- Au4AgSn, (010)-oriented slab, about 13 Å thick (on the ordered crystal's own axes), with Co for the outermost Au: DFT-HSE06 density of states within about 0.2 eV of the Fermi level 0.247 states/eV per atom, spin polarisation near the Fermi level -10.76 %, largest spin moment on one atom 2.019 μB
- BaCa (101) surface (P4/nmm, no. 129), 8.3 Å film: DFT-r2SCAN density of states within about 0.2 eV of the Fermi level 1.534 states/eV per atom
- Hf4CN3 (P-3m1), (10-10) surface, 8.2 Å film: DFT-r2SCAN density of states within about 0.2 eV of the Fermi level 0.375 states/eV per atom
- V5MoMn4 (101) surface (P4/mmm, no. 123), 11.3 Å film: DFT-r2SCAN density of states within about 0.2 eV of the Fermi level 0.704 states/eV per atom